DFT results

formula; symmetry; case; method; remark; result
tetragonal Cl2 I1 K1 Li2; I-42m; on the lattice of Li2TlICl2; r2SCAN; -; electron effective mass 0.43 electron masses
monoclinic Mg2 O8 Si2 Sn1; C2/m; -; PBEsol; -; hole mass (harmonic mean over directions) 2.802 m_e
HfTi2SnS8; P3m1; at 2 GPa; HSE06+D3; -; "computed smallest direct gap 1.302 eV; hole mass (harmonic mean over directions) 0.855 m_e"
orthorhombic chlorogermane; Cmc21; -; revTPSS; -; electron effective mass 0.62 electron masses
monoclinic Pt1 Se2 Te2 Zr1; Cm; -; r²SCAN+rVV10; -; formation energy -0.83 eV per atom
Hg4Mg2SeTe5; Cm; -; r2SCAN; -; "lattice constant a 15.12 Å; lattice constant b 4.587 Å; lattice constant c 12.87 Å; density 6.434 g/cm³; mean distance to the nearest neighbour 2.766 Å; β of the conventional cell 114.9 °"
C46H26Br6N8O12; P-1; at 1.5 GPa; r²SCAN+D3(BJ); without LO-TO splitting; highest zone-center phonon 3364 cm⁻¹
rhombohedral Cl2 H1 K1; R-3m; -; TM; -; electron effective mass 0.52 electron masses
monoclinic As4 S3 Te3; Cm; -1.2% biaxial strain in the (001) plane; r²SCAN+D4; doubtful; electron effective mass 0.27 electron masses
tetragonal Ba1 In6 Si2; P4/mmm; -; r2SCAN; -; formation energy -0.10 eV per atom
cubic Co4 Mn1 Ti1; F-43m; -; LDA; -; "density of states within about 0.2 eV of the Fermi level 1.297 states/eV per atom; spin polarisation near the Fermi level -26.68 %; largest spin moment on one atom 2.963 μB; magnetocrystalline anisotropy (positive for an easy axis) 0.000 meV/atom; magnetocrystalline anisotropy per volume (positive for an easy axis) 0.000 MJ/m³; orbital moment of the most magnetic element 0.037 μB"
tetragonal Co2 Ge1 Mg1; P4/mmm; -; MACE-MPA-0 (machine-learned potential); -; bulk modulus 142 GPa